{"compound": "BeS2", "space_group": "Pa-3", "method": "HSE06", "electronic contribution to the dielectric constant": 7.71, "minimum optical phonon frequency at q = 0 [cm⁻¹]": 189, "highest zone-centre phonon wavenumber with the longitudinal-optical (LO) correction [cm⁻¹]": 542}
{"compound": "(11-1)-oriented TiTaO3N surface", "space_group": "P2_1, no. 4", "method": "r²SCAN", "γ_surf [J/m2]": 1.26}
{"compound": "Ba2Zr7O16", "space_group": "R-3, no. 148", "method": "r²SCAN", "total magnetic moment per atom [Bohr magnetons per atom]": 0.00}
{"compound": "BaCu2SnSe4", "space_group": "Ama2, no. 40", "method": "Boltzmann equation in r²SCAN+rVV10", "relative coherence contribution to the lattice thermal conductivity at room temperature (BTE, r2SCAN) [%]": 11.71, "lattice thermal conductivity anisotropy ratio κ_max/κ_min at room temperature (BTE, r2SCAN)": 1.44, "minimum over directions of the lattice thermal conductivity κ_l at room temperature from r2SCAN Boltzmann transport [W m⁻¹ K⁻¹]": 1.08, "mean relative spectral width of the phonon modes at room temperature from Boltzmann transport theory at the r²SCAN level [%]": 4.62, "average κ_L at room temperature (BTE, r2SCAN) [W m⁻¹ K⁻¹]": 1.33}
{"compound": "Cu2ZnSiTeS3", "space_group": "Cm, no. 8", "method": "HSE06", "calculated minimum direct energy gap [eV]": 1.90}
{"compound": "BaAgO2", "space_group": "P4/mmm, no. 123", "method": "r²SCAN", "minimum plasma frequency over polarization directions [eV]": 0.40, "ratio of the two largest principal plasma energies (smaller/larger)": 1, "solar absorptivity of a planar surface [%]": 55, "visible light transmittance of a film 10 nm thick [%]": 89, "−Re(ε)/Im(ε) at a wavelength of 633 nm": 0.00, "optical reflectivity at a wavelength of 633 nm [%]": 43}
{"compound": "Sm5Ir3", "space_group": "P4/ncc, no. 130", "method": "r²SCAN", "remark": "4f moments left out", "total magnetic moment per atom [Bohr magnetons per atom]": 0.00}
{"compound": "Si5C2N4", "space_group": "Cmc2_1, no. 36", "system": "temperature: 300, grain: 20", "method": "Boltzmann equation in PET-MAD, on a structure that the potential relaxed and DFT didn't", "mean phonon thermal conductivity κ_ph at room temperature from the Peierls-Boltzmann equation with a learned interatomic potential [W m⁻¹ K⁻¹]": 163.65, "maximum directional lattice thermal conductivity κ_lat at room temperature (BTE with MLIP force constants) [W m⁻¹ K⁻¹]": 254.68, "lattice thermal conductivity along the least conductive direction at room temperature (BTE, machine-learned potential) [W m⁻¹ K⁻¹]": 88.20, "ratio of maximum to minimum directional lattice thermal conductivity at room temperature from the Boltzmann transport equation with a machine learning interatomic potential": 2.89, "directionally averaged lattice thermal conductivity κ_L of the isotopically pure crystal at room temperature from the phonon BTE with an ML potential [W m⁻¹ K⁻¹]": 173.55, "avg. phonon linewidth/frequency (300 K, BTE, ML potential) [%]": 0.17}
{"compound": "Lu3BN", "space_group": "R-3m, no. 166", "method": "r²SCAN", "shear modulus G [GPa]": 61, "Young's modulus E [GPa]": 152}
{"compound": "LiMo2N3", "space_group": "P63/mmc", "method": "a learned potential, on a structure that the potential relaxed and DFT didn't", "MLIP-relaxed volume (no DFT relaxation) [Å³ per atom]": 9.45, "energy of formation ΔE_f from a machine-learned interatomic potential at the geometry optimized with that potential rather than DFT [eV per atom]": -0.629, "machine-learned force field energy above the hull of competing phases (MLFF-optimised geometry, not optimised by DFT) [meV atom⁻¹]": -89}
{"compound": "(100)-oriented BeSiP2 surface", "space_group": "Pna2_1, no. 33", "method": "r²SCAN", "γ_surf [J/m2]": 1.28}
{"compound": "TaFeB3", "space_group": "Cmcm", "method": "r²SCAN", "total magnetic moment per atom [Bohr magnetons per atom]": 0.00}
{"compound": "MgZn2As2", "space_group": "P-3m1, no. 164", "method": "r²SCAN", "total magnetic moment per atom [Bohr magnetons per atom]": 0.00}
{"compound": "IrGaSi", "space_group": "Cmce, no. 64", "method": "r²SCAN", "shear modulus G [GPa]": 100, "Young's modulus E [GPa]": 252}
{"compound": "BiFeO3", "space_group": "Cc, no. 9", "method": "r²SCAN+U", "calculated bandgap [eV]": 2.57}
{"compound": "GaGe6As", "space_group": "I-42m, no. 121", "method": "r²SCAN", "ΔH_f [eV per atom]": -0.03}
{"compound": "TiSnF6", "space_group": "P1, no. 1", "method": "r²SCAN", "shear modulus G [GPa]": 12, "Young's modulus E [GPa]": 30}
{"compound": "behierite (TaBO4)", "system": "temperature: 300, grain: 20", "method": "HSE06", "phonon thermal conductivity in the direction of highest conductivity at room temperature from HSE06 Boltzmann transport calculations [W m⁻¹ K⁻¹]": 55.89, "direction-averaged LTC in the isotopically pure limit at room temperature (phonon BTE at the HSE06 level) [W m⁻¹ K⁻¹]": 48.61, "four-phonon scattering fraction for heat-carrying phonons at room temperature (BTE, HSE06) [%]": 2.4, "thermal-conductivity-weighted median phonon mean free path at room temperature from HSE06 BTE calculations [nm]": 195.4, "lattice contribution to the a-axis thermal conductivity at room temperature (HSE06 + BTE) [W m⁻¹ K⁻¹]": 44.71, "bb component of the lattice thermal conductivity tensor at room temperature (BTE with HSE06 force constants) [W m⁻¹ K⁻¹]": 44.71}
{"compound": "Sr3Cd3Sb4", "space_group": "I-43d, no. 220", "method": "r²SCAN", "ΔH_f [eV per atom]": -0.72}
{"compound": "Sc4S3Cl2", "space_group": "R-3m, no. 166", "method": "r²SCAN", "crystal density [g/cc]": 3.23, "decomposition energy (negative if stable) [meV atom⁻¹]": 10, "E_coh [eV per atom]": 5.23, "DOS(E_F) [per eV per atom]": 0.42}
{"compound": "Sn2Ta2O9", "space_group": "P2/m", "method": "r²SCAN", "total magnetic moment per atom [Bohr magnetons per atom]": 0.00}
{"compound": "BaGaAlO4", "space_group": "P6_3, no. 173", "system": "temperature: 600", "method": "Boltzmann equation in the hybrid HSE06", "average phonon broadening relative to mode frequency at 600 K from the BTE with the HSE06 hybrid functional [%]": 26.79}
{"compound": "MgW2C3", "space_group": "P6_3/mmc, no. 194", "method": "linear response in r²SCAN", "λ": 0.91}
{"compound": "(01-12)-oriented W2ReC3 surface", "space_group": "R32, no. 155", "method": "r²SCAN", "work function φ [eV]": 3.98}
{"compound": "LaO(O2)", "space_group": "C2/m, no. 12", "method": "r²SCAN+rVV10", "minimum optical vibrational frequency [cm⁻¹]": 114, "highest zone-centre phonon wavenumber with the longitudinal-optical (LO) correction [cm⁻¹]": 1231, "total width of the hyperbolic bands [cm⁻¹]": 377, "ω_min of the polar optical modes [cm⁻¹]": 116}
{"compound": "(0001)-oriented TiNi3 surface", "space_group": "P6_3/mmc, no. 194", "system": "spin-unpolarized", "method": "r²SCAN", "work function φ [eV]": 4.97}
{"compound": "NaPTeO5", "space_group": "P-1", "method": "G0W0 from r²SCAN", "minimum vertical gap from one-shot GW before the excitonic correction [eV]": 6.20}
{"compound": "(112)-oriented HgAsP surface", "space_group": "P4_12_12, no. 92", "method": "r²SCAN", "γ_surf [J/m2]": 0.43}
{"compound": "Y3Sb5O12", "space_group": "I-43m", "method": "HSE06", "calculated bandgap [eV]": 4.24}
{"compound": "LaSb3Te6", "space_group": "R3m", "method": "optB86b-vdW", "crystal density [g/cc]": 6.22, "decomposition energy (negative if stable) [meV atom⁻¹]": 69}
{"compound": "LiPd2Ga", "space_group": "P4/mmm, no. 123", "method": "phonons alone in r²SCAN, at 300 K", "electron mean free path λ at room temperature (r2SCAN) [nm]": 23.8}
{"compound": "KHI2", "space_group": "P2_1/m, no. 11", "method": "r²SCANh", "total magnetic moment per atom [Bohr magnetons per atom]": 0.00}